Calculated properties

FeH8PuZn2 (#164) / r2SCAN / ΔH_f: -0.13 eV atom⁻¹
Cu8S8Sn (#115) / r2SCAN / ΔH_f: -0.35 eV atom⁻¹
CuPt3Rh4 (#12) / r2SCAN / ΔH_f: -0.02 eV atom⁻¹
B13C2Li (#74) / r2SCAN / ΔH_f: -0.20 eV atom⁻¹
Ca2LaMg3 (P4/mmm) / r2SCAN / ΔH_f: -0.09 eV atom⁻¹
Br2InRb (#123) / r2SCAN+rVV10 / ΔH_f: -1.32 eV atom⁻¹
CeCoH2Sn (#194) / r2SCAN / ΔH_f: -0.47 eV atom⁻¹
CaN6Sc3Zr2 (#12) / r2SCAN / ΔH_f: -1.98 eV atom⁻¹
AuLa2Mg4Ni (#38) / r2SCAN / ΔH_f: -0.37 eV atom⁻¹
BrNa6O5P (#216) / r2SCAN / ΔH_f: -2.04 eV atom⁻¹
AuNpS3Tl (#63) / r2SCAN / ΔH_f: -1.12 eV atom⁻¹
YSc5Sb6 (C2/m) / r2SCAN+rVV10 / ΔH_f: -1.17 eV atom⁻¹
Co2Ga2Mg (#127) / r2SCAN / ΔH_f: -0.10 eV atom⁻¹
Ce2Te5 (#63) / r2SCAN+rVV10 / ΔH_f: -1.32 eV atom⁻¹
AlMoPt6 (#123) / r2SCAN / ΔH_f: -0.47 eV atom⁻¹
Na14S9Zn2 (#147) / r2SCAN / ΔH_f: -1.23 eV atom⁻¹